Calculated properties

* gaseous Y(NH2)(OiPr)2, name: amidodiisopropoxoyttrium: ωB97M-V//ωB97X-D3(BJ) Y 5s character of the excess-electron orbital in the relaxed anion 44 %, Y 4d character of the excess-electron orbital in the relaxed anion 17 %, portion of the geometry-optimised anion's extra-electron orbital falling outside the shells occupied in the free atoms 36 %, RMS orbital radius of the additional electron in the relaxed negative ion 2.9 Å